Crystal & Symmetry & System & Functional & Result \\
\hline
cubic CoNbSi & F$\bar{4}$3m, cubic & under uniaxial strain of +3% in the [111] direction & LDA & energy relative to the unstrained cell 11.25 meV/atom; uniaxial stress, positive in tension 8.432 GPa \\
Mg2CuSi2 & P4/mbm & - & r²SCAN & density 3.403 g/cm³; mean distance to the nearest neighbour 2.526 Å; lattice constant a 6.215 Å; lattice constant c 4.252 Å; mean distance from the Cu site to its 4 nearest neighbours 2.411 Å \\
cubic TlRhTiMg & F$\bar{4}$3m, cubic & - & TM & hole mass (harmonic mean over directions) 0.848 m_e \\
orthorhombic Ga$_2$B$_3$As$_3$Sb$_2$ & Imm2, orthorhombic & - & r²SCAN & volume 18.9 Å³ per atom \\